According to r2SCAN+rVV10//rev-vdW-DF2, Cl* on Al-terminated D023-ZrAl3(110) (surface cell area 1.47 nm²) (remark: not checked against measurements; the surface itself rearranges; at best metastable in rev-vdW-DF2; may be far too high, as forms that rebuild the surface were set aside) has an average formation energy per adsorbate at a coverage of 11.6 nm⁻², relative to gas-phase Cl2 of -2.18 eV.
At the rev-vdW-DF2 level, NH2 overlayer on RuAl(110) with both Al and Ru exposed (surface cell area 1.01 nm²) (remark: not checked against measurements) shows an adsorbate formation energy averaged over the layer, 13.8 nm⁻², with chemical potentials set by NH3(g) and H2(g) of -0.13 eV.
According to r2SCAN+rVV10//rev-vdW-DF2, a Cp overlayer on the mixed Si/Ti-terminated (0001) face of Ti5Si3 (surface cell area 1.44 nm²) (remark: not checked against measurements; the surface itself rearranges; run without spin, with rev-vdW-DF2's change with spin added; the program warned about an electronic state) has an adsorbate formation energy averaged over the layer, 2.8 nm⁻², with chemical potentials set by CH4(g) and H2(g) of 5.13 eV.
At the rev-vdW-DF2 level, a MeCp overlayer on Ir(100) (surface cell area 1.86 nm²) (remark: not checked against measurements; a forced packing, past saturation) shows an adsorbate formation energy averaged over the layer, 3.2 nm⁻², with chemical potentials set by CH4(g) and H2(g) of 4.25 eV.
According to optB88-vdW//rev-vdW-DF2, CH3O/Rh(100) (surface cell area 1.16 nm²) (remark: the surface itself rearranges; at best metastable in rev-vdW-DF2; a forced packing, past saturation) has an adlayer formation energy per adsorbate at 12.0 nm⁻², from CH4(g), H2O(g) and H2(g) of 1.59 eV.